DFT results

| formula | space group | method | ΔH_f [eV atom⁻¹] |
|---|---|---|---|
| hexagonal WRe3 | P-6m2, hexagonal | r²SCAN | 0.16 |